Sc2Te (space group I4/mmm) / r²SCAN / electronic density of states near the Fermi level (within about 0.2 eV) 0.910 states/eV per atom
As4IrNiRu2Sr2 (space group C222, #21), -1.2% biaxial strain in the (010) plane / r2SCAN+SOC / atomic volume 19.5 Å3/atom